DFT results

r2SCAN gives Li$_4$Mn$_3$Ga$_2$Te$_9$(20-1) (No. 5) a surface energy per unit area of 0.3 J m⁻².

r2SCAN predicts that BaSO$_4$(102) (No. 132) has a surface energy per unit area of 0.0 J m⁻².

r²SCAN+rVV10 predicts that the (113) surface of Th4AuBi2As (P4/mmm) has a surface energy per unit area of 1.0 J m⁻².

r2SCAN predicts that LaMoN$_3$(001) (No. 40) has a surface energy per unit area of 0.8 J m⁻².

r2SCAN predicts that LiNd$_2$OsO$_6$(10-2) (No. 14) has a surface energy per unit area of 1.2 J m⁻².

r2SCAN predicts that the (11-20) surface of Zn2AuInO4 (R3m) has a surface energy per unit area of 1.1 J m⁻².

r2SCAN predicts that NaSrNbVO$_6$(100) (No. 98) has a surface energy per unit area of 0.9 J m⁻².

r2SCAN predicts that BaFe$_2$Ge$_2$(114) (No. 139) has a surface energy per unit area of 1.1 J m⁻².

r²SCAN+D4 gives Ge$_2$As$_2$Te$_5$(0001) (No. 164) a surface energy per unit area of 0.1 J m⁻².

r2SCAN predicts that ScFe$_2$Ir$_4$Zn(100) (No. 123) has a surface energy per unit area of 2.2 J m⁻².

r2SCAN gives rock-salt MnO(100) (No. 225) a surface energy per unit area of 0.8 J m⁻².

r2SCAN gives the (001) surface of ThMnSiN (P4/nmm) a surface energy per unit area of 1.2 J m⁻².